Crystal	Symmetry	experiment	Theory	Result
SiGe₂N₄	#11	-	DFT-PBE	V/N 12 Å^3/atom
GaIn5N6	P-6m2	-	PET-OMat-S (machine-learned potential)	bulk modulus B0 127 GPa
HgTe	#186	HgTe (F-43m): density 8.079 g/cm³ (single crystal, 290 K)	DFT-PBEsol	mass density 7.881 g/cm3; mean distance to the closest neighbouring atom 2.819 Å; cell length a 4.606 Å; unit-cell edge length c 22.59 Å; Hg-site bond length averaged over the 4 nearest neighbours 2.821 Å
Cd2AsI	P3m1	-	hybrid DFT (HSE06)	calculated band-gap energy 0.5 eV